DFT results

When the point defect Hf(Zr) (site 4 of 4) in As3PZr2 (Pm) (6.25% Hf substitution) is calculated with PBE, the density of states within about 0.4 eV of the Fermi level is 0.192 states/eV per atom.
We ran PBE+D3(BJ) on a (010) slab of Al3As3GaP (Cm) (film 10.0 angstroms in thickness) and found that its electron affinity is 4.45 eV.
When a (001) slab of ZnWO4 (zinc tungstate) (P2/c) (film 7.5 angstroms in thickness) is calculated with PBEsol (remark: doubtful: it includes the strain energy of another functional's geometry), the surface energy is 1.33 J/m2.
When the (11-20) surface of Cd2PI (R3m) (8.7 Å film) is calculated with PBE, the ionization energy is 5.30 eV.
When C2SiTi3 (P63/mmc) is calculated with PBEsol, the density of states within about 0.4 eV of the Fermi level is 0.296 states/eV per atom.
We ran PBEsol on Mn3Sn2V3 (P-6m2) and found that its lattice constant a is 5.496 Å, its lattice constant c is 4.307 Å, its density is 8.182 g/cm³, its mean distance to the nearest neighbour is 2.532 Å and its mean distance from V to its 12 nearest neighbours is 2.699 Å.
We ran PBEsol on Ge4N8SiSn (Pm) and found that its energy of formation is -0.25 eV/atom.
We ran HSEsol on a freestanding sheet of SbScSeTe2 (remark: doubtful) and found that its ionization energy is 5.58 eV.
When a (11-20) film of CdZnO2 (about 8 Å thick (on the ordered crystal's own axes)) is calculated with HSE06@PBE, the theoretical band gap is 2.11 eV.
We ran PBE+D4 on InSbTe3 (R3m) (remark: doubtful: it includes the strain energy of another functional's geometry) and found that its energy of formation is -0.19 eV/atom.
We ran SCAN on a freestanding sheet of MoTe4W (Pm) (2-layer stack) and found that its work function is 4.52 eV.
When the point defect V(F)^0 (6-fold site) in Suzuki phase F8Li6Mg (30-atom host supercell) is calculated with revPBE, the theoretical widest gap near the Fermi level is 5.546 eV and the theoretical gap between filled and empty levels is 1.110 eV.
When the point defect Zr(Hf) in HfNbS6Sn (P3m1) (1 in every 4 substituted) is calculated with r2SCAN+D3(BJ), the lattice constant a is 3.562 Å, the lattice constant c is 17.65 Å, the mean distance from the doped site to its 6 nearest neighbours is 2.543 Å and the change in volume per atom is 0.068 %.
When Au2Mn (I4/mmm) is calculated with SevenNet-l3i5 (machine-learned potential), the energy of formation is -0.14 eV/atom.
When HTaV (Cm) is calculated with PBEsol, the volume is 11.1 Å³/atom.
We ran PBE on a (110) film of ScSe (about 12 Å thick, with Te for the outermost Se) and found that its mean distance to the nearest neighbour is 2.690 Å, its height between the outermost atoms is 10.56 Å and its distance from a replaced site to the nearest atom of the rest of the film is 2.837 Å.
We ran PBE on the (001) surface of theta-Al2O3 (C2/m) (16.5 Å film) and found that its ionization energy is 6.55 eV.
When a (11-20) slab of CdHgS3Zn (P3m1) (film 8.0 angstroms in thickness) is calculated with MACE-MPA-0 (machine-learned potential), the surface energy is 0.23 J/m2.
When HfO8Ti3 (Cmmm) is calculated with SevenNet-l3i5 (machine-learned potential), the energy of formation is -3.13 eV/atom.
We ran PBE0@PBE on a (11-20) slab of AlGaInN3 (P3m1) (film 9.9 angstroms in thickness) and found that its electron affinity is 3.89 eV.
When orthorhombic palladium monosilicide is calculated with WC, the energy of formation is -0.58 eV/atom. In experiments on PdSi (Pnma), the formation enthalpy is -57.8 kJ/mol.
When a (11-20) slab of Al2CoCu3 (R-3m) (film 3.9 angstroms in thickness) is calculated with PBE (remark: doubtful), the spin polarisation near the Fermi level is -44.45 %.
We ran PBE+D4 on the point defect Br(S) (next to 1 Cd and 3 Zn) in Cd4S3Se3Zn2 (P3m1) (1 in every 9 substituted) and found that its theoretical widest gap near the Fermi level is 0.756 eV and its theoretical gap between filled and empty levels is 0.000 eV.
When a (001) slab of bcc indium (film 9.3 angstroms in thickness) is calculated with LDA+SOC (remark: doubtful), the density of states within about 0.2 eV of the Fermi level is 0.484 states/eV per atom.